Computed values

NbCo3Al2 (P4/mmm), at 20 GPa
functional: HSEsol
remark: without LO-TO splitting
top optical phonon: 458 cm⁻¹

ordered AlP0.6Sb0.4 (R3m)
functional: HSE06
calculated smallest direct gap: 1.194 eV
hole mass (harmonic mean over directions): 0.294 m_e